First-principles data

crystal; space group; method; remark; result
C18H28Cl4N4O10S2Zn; P-1; r2SCAN+rVV10; -; "S quadrupolar coupling magnitude 4.86 MHz; highest-frequency S NQR line 2.72 MHz"
Bi2ZnSnO6; P2_1/c; DFT-r2SCAN; -; "mean Bader effective charge Q_B of Bi 1.95 e; mean Bader effective charge Q_B of Zn 1.38 e; mean Bader effective charge Q_B of Sn 2.51 e; mean Bader effective charge Q_B of O -1.30 e"
Sn2Ta2O7; Fd-3m; DFT-r2SCAN; -; "mean Bader effective charge Q_B of Sn 1.51 e; mean Bader effective charge Q_B of Ta 3.03 e; mean Bader effective charge Q_B of O -1.30 e"
Pd2Pt3Ge2; C2/m; DFT-r2SCAN; -; ρλ figure of merit along the worst transport axis 17.7 ×10⁻¹⁶ Ω m²
hexagonal WC; P-6m2; DFT-r2SCAN; -; "unscreened plasma energy of the conduction electrons 3.14 eV; solar absorptance α_s (opaque) 57 %; visible light transmittance of a 10 nm film 27 %; width of the photon-energy range with hyperbolic dispersion 0.00 eV; absorptive part ε_2 of the interband dielectric function averaged from 800 to 2500 nm 5.7"
perovskite-type CeRh3B; -; DFT-r2SCAN; -; "unscreened plasma energy of the conduction electrons 2.14 eV; first (lowest) plasmon energy 7.70 eV; solar absorptance α_s (opaque) 47 %; visible light transmittance of a 10 nm film 16 %; absorptive part ε_2 of the interband dielectric function averaged from 800 to 2500 nm 22"
Sr6PdPt2; P-31m; DFT-r2SCAN; -; volume per atom 37.8 Å³ per atom
K2NaPuF6; P2_1/c; r2SCAN+U; -; net magnetic moment μ 0.50 μB/atom
Ba2MnZrS5; Cmc2_1; r2SCAN+rVV10; -; "G-modulus 26.1 GPa; Young's modulus 66.5 GPa; ν 0.28; D_calc 4.29 g/cm³; bulk modulus 48.9 GPa; universal elastic anisotropy index 0.49"
Rb2LiScCl6; Fm-3m; r2SCAN with spin–orbit coupling; -; r2SCAN E_g w/ SOC 4.20 eV
Cu3(PO4)F3; R3; r2SCAN+U; -; "P–O nearest-neighbor distance 1.54 Å; Cu–F nearest-neighbor distance 1.85 Å"
Ba2Au4BiSb3; P-4m2; r2SCAN+rVV10; -; "Drude plasma frequency 4.19 eV; r.m.s. Fermi speed 6.80 ×10⁵ m/s; λ × ρ_0 20.6 ×10⁻¹⁶ Ω m²; ω_p,min 2.55 eV; plasma frequency along the direction where it is highest 4.81 eV; ρλ product along the best axis 16.0 ×10⁻¹⁶ Ω m²"
C9H11ClN6O2; P2_1; r2SCAN with spin–orbit coupling; -; "spin splitting of the valence band 1 meV; conduction-band spin splitting 0.00 meV"
PON3F2; P-1; r2SCAN+rVV10; -; "average Bader volume of P 3.0 Å³; average Bader volume of O 18.4 Å³; average Bader volume of N 13.6 Å³; average Bader volume of F 15.4 Å³"
Sc2CuZn; P4/mmm; DFT-r2SCAN; metallic, and in good metals electrons carry most of the heat; "ratio of bulk modulus to shear modulus 1.85; P-wave velocity V_P 5.46 km s⁻¹; transverse wave speed c_T 3.06 km s⁻¹; Debye velocity 3.41 km s⁻¹; Debye temperature θ_D 389 K; lower limit of lattice thermal conductivity 0.95 W/(m K)"
Ca8InAl2; Immm; DFT-r2SCAN; -; volume per atom 32.0 Å³ per atom